Simulation summary

one palladium atom incorporated on the silicon sublattice of NiSi at 4.9 Å below the Ni/Si-terminated (111) face (indexed with b < a < c) was studied in RPBE on rescaled rev-vdW-DF2 geometries (remark: the same calculation in rev-vdW-DF2 missed its lab check on pure metals), where its substitutional formation energy E_form (Pd supplied by solid palladium, Si removed to solid silicon) equals 1.20 eV.

P substituting for one Si atom at a depth of 2.5 Å in Si-terminated tetragonal MoSi2(112) was studied in RPBE on rescaled rev-vdW-DF2 geometries (remark: the same calculation in rev-vdW-DF2 missed its lab check on pure metals), where its ΔE for host + PH3(g) → host with P in place of one Si + 3/2 H2(g) + Si(s) equals 0.21 eV and its segregation energy relative to the equivalent site 4.4 Å below the surface (negative if this site is favored) equals -0.01 eV.